Calculated properties

crystal	symmetry	system	method	remark	result
Hf4BiAsP2(11-20)	P-6m2	7.5 Å film	r2SCAN	-	average nearest-neighbour interatomic distance 2.570 Å; separation of the film's two opposite outermost atomic planes 6.569 Å; shortest interatomic distance 2.472 Å
niobium vanadium oxide (NbVO5)	P2_1/m	(010) facet, 5.5 Å film	HSE06	-	average nearest-neighbour interatomic distance 1.721 Å; separation of the film's two opposite outermost atomic planes 5.413 Å; shortest interatomic distance 1.553 Å
Ti2Ni2AlBi intermetallic	I-42d	(110) facet, 6.2 Å film	PBEsol	-	average nearest-neighbour interatomic distance 2.422 Å; separation of the film's two opposite outermost atomic planes 4.752 Å; shortest interatomic distance 2.340 Å
In2Ga2PSb3(11-20)	R-3m	7.9 Å film	r2SCAN	-	average nearest-neighbour interatomic distance 2.665 Å; separation of the film's two opposite outermost atomic planes 8.452 Å; shortest interatomic distance 2.622 Å
barium gold germanide (Ba2Au6Ge3)	P-62m	(10-10) facet, 6.8 Å film	r2SCAN	-	average nearest-neighbour interatomic distance 2.674 Å; separation of the film's two opposite outermost atomic planes 4.833 Å; shortest interatomic distance 2.527 Å
lead cadmium tin telluride (PbCdSnTe3)	Imm2	(100) facet, 6.6 Å film	r2SCAN	-	average nearest-neighbour interatomic distance 3.028 Å; separation of the film's two opposite outermost atomic planes 4.545 Å; shortest interatomic distance 2.969 Å
HfGe	-	(001) film, about 10 Å thick, with Pb for the outermost Ge	PBEsol	-	average nearest-neighbour interatomic distance 2.681 Å; thickness t measured between outermost atomic centres 9.112 Å; first-neighbor distance from a substitutional site to the film's host atoms 2.861 Å
thallium manganese tin chloride (Tl2MnSnCl6)	R-3	(11-20) facet, 11.1 Å film	r2SCAN	not the ground state	average nearest-neighbour interatomic distance 2.627 Å; separation of the film's two opposite outermost atomic planes 10.30 Å; shortest interatomic distance 2.369 Å
ZrPdNiSn	F-43m	(110) surface, 9.1 Å film	r2SCAN	-	average nearest-neighbour interatomic distance 2.656 Å; separation of the film's two opposite outermost atomic planes 7.077 Å; shortest interatomic distance 2.594 Å
MgLa2Pt2Al3 intermetallic	Cm	(010) facet, 6.5 Å film	r2SCAN	-	average nearest-neighbour interatomic distance 2.686 Å; separation of the film's two opposite outermost atomic planes 4.504 Å; shortest interatomic distance 2.500 Å
ordered Cd0.2Hg0.8Te(100)	I-4m2	4.6 Å film	r2SCAN	-	average nearest-neighbour interatomic distance 2.765 Å; separation of the film's two opposite outermost atomic planes 2.935 Å; shortest interatomic distance 2.764 Å
Pd2TeSe2S(100)	P2_1	12.2 Å film	PBEsol	-	average nearest-neighbour interatomic distance 2.379 Å; separation of the film's two opposite outermost atomic planes 11.03 Å; shortest interatomic distance 2.237 Å
Mg2V3O8	C2/m	(100) surface, 14.6 Å film	r2SCAN	-	average nearest-neighbour interatomic distance 1.875 Å; separation of the film's two opposite outermost atomic planes 13.10 Å; shortest interatomic distance 1.821 Å
Sc2PdAg intermetallic	P4/mmm	(110) facet, 11.7 Å film	r2SCAN	-	average nearest-neighbour interatomic distance 2.788 Å; separation of the film's two opposite outermost atomic planes 9.485 Å; shortest interatomic distance 2.665 Å
Ta4IrCo intermetallic	P4/mcc	(101) facet, 5.9 Å film	r2SCAN	-	average nearest-neighbour interatomic distance 2.536 Å; separation of the film's two opposite outermost atomic planes 4.297 Å; shortest interatomic distance 2.412 Å
SrCaAg2	-	(110) film, about 11 Å thick, with Ba for the outermost Ca	PBEsol	-	average nearest-neighbour interatomic distance 3.100 Å; thickness t measured between outermost atomic centres 9.222 Å; first-neighbor distance from a substitutional site to the film's host atoms 3.316 Å